DFT results

ZrAu2Ga (space group Fm-3m), Cd substituting for Au, 1 in 16 by r²SCAN+D3(BJ)+SOC → D(E) averaged from about 0.4 eV below to about 0.4 eV above EF 0.346 states/eV per atom
Au3Ag7Zn (space group P3, #143) by DFT (PBEsol) (remark: doubtful) → D(E) averaged from about 0.4 eV below to about 0.4 eV above EF 0.247 states/eV per atom
Ta2MoAl8Ni (space group P3m1, #156) by TM → D(E) averaged from about 0.4 eV below to about 0.4 eV above EF 0.326 states/eV per atom
ScHf3Zn8 (space group P3m1, #156) by rev-vdW-DF2 → D(E) averaged from about 0.4 eV below to about 0.4 eV above EF 0.880 states/eV per atom